With DFT-r2SCAN, we obtain for Sc₃Pd₂NiSn₃ [P31m] a D(E) averaged from about 0.4 eV below to about 0.4 eV above EF of 0.348 states/eV per atom.
Calculations on a neutral Si vacancy (site 2 of 3) in Ca2TiPt3Si4 [P-4m2] (40-atom cell) with DFT-PBEsol yield a D(E) averaged from about 0.4 eV below to about 0.4 eV above EF of 0.515 states/eV per atom.
Calculations on CaRu₂P₂ [I4/mmm] with DFT (LDA) yield a D(E) averaged from about 0.4 eV below to about 0.4 eV above EF of 0.308 states/eV per atom.
Calculations on a neutral interstitial hydrogen atom (Hᵢ) in Cu₃BiO₄ [Pm-3n] (supercell size: 32 atoms) with DFT-HSE06 yield a D(E) averaged from about 0.4 eV below to about 0.4 eV above EF of 0.262 states/eV per atom.
With DFT-PBEsol, we obtain for ScCrO₄ [I4₁/amd] a D(E) averaged from about 0.4 eV below to about 0.4 eV above EF of 0.406 states/eV per atom, a spin polarization ratio near the Fermi energy of 89.14 %, an arithmetic mean of the Voigt and Reuss shear moduli of 50.93 GPa, a Young's modulus E in the Hill approximation of 138.1 GPa, a C11 of 237.7 GPa and a C12 of 101.3 GPa.
With DFT (LDA), we obtain for In₄NAs₃ [Amm2] a D(E) averaged from about 0.4 eV below to about 0.4 eV above EF of 0.192 states/eV per atom.
Calculations on Ge₂SiC [R3m] with GFN1-xTB (tight binding) yield a D(E) averaged from about 0.4 eV below to about 0.4 eV above EF of 0.164 states/eV per atom.
Calculations on OsInO₄ [P2₁/c] with DFT (LDA) yield a D(E) averaged from about 0.4 eV below to about 0.4 eV above EF of 0.631 states/eV per atom and a maximum local spin moment of 0.001 Bohr magnetons.